Computed values

crystal & symmetry & system & theory & lattice constant a [Å] & lattice constant c [Å] & mean distance from the doped site to its 12 nearest neighbours [Å] & change in volume per atom [%] \\
\hline
RhNb & P4/mmm & Hf_{Nb} center, 1/16 substitution & r2SCAN & 2.869 & 3.823 & 2.851 & 0.646 \\